First-principles data

| Crystal | Case | Method | Remark | ΔZPE of reaction (isolated reactants to isolated products) [eV] |
|---|---|---|---|---|
| fluorine-passivated Si(100)-2×1 surface with one fluorine atom on each dimer atom | etch step (*Si)2(*SiF)Si• + FNO(g) → (*Si)2(*SiF)SiF + NO(g) (the dangling bond taking F from FNO), lateral cell size: 1.18 nm² | r2SCAN+rVV10 | other bonds change too | 0.00 |